First-principles data

LaTlTe2 (No. 166) was studied in DFT (LDA), where its volume equals 34.6 Å³/atom.